Computed values

- tetragonal La2GeMoO8 (I-4), biaxially strained by +2.4% in the (001) plane: r2SCAN lowest optical phonon at the zone centre (negative if imaginary) 92.95 cm⁻¹, mean electronic relative permittivity 4.268, long-wavelength refractive index (mean over directions) 2.066, birefringence (extraordinary less ordinary index) -0.051
- cubic CdF2: G0W0+BSE binding energy of the lowest direct exciton 0.702 eV, refractive index at 589 nm with excitons 1.628 [expt.: refractive index 1.53 (at 5500 nm)]
- hexagonal Mo5WH6 (P-62m): HSE06 density of states within about 0.4 eV of the Fermi level 0.340 states/eV per atom, shear modulus (Hill average) 161.2 GPa, Young's modulus (Hill average) 409.6 GPa, highest zone-centre vibration of the computed cell 1119 cm⁻¹, energy of mixing from WH and MoH in the P63/mmc structure -1.498 meV/atom, Poisson's ratio (Hill average) 0.270
- tetragonal RhCuGa2 (I-4m2): HSE06 volume 14 Å³ per atom